DFT results

We ran vdW-DF3-opt2 on NbS (space group I41md) and found that its density of states within about 0.2 eV of the Fermi energy is 0.581 states/eV per atom and its average band velocity magnitude at E_F is 4.497 10⁵ m/s.

We ran TM on trigonal HfNbCGe (space group P-3m1, #164) (+2.4% (11-20) biaxial strain) and found that its density of states within about 0.2 eV of the Fermi energy is 0.386 states/eV per atom.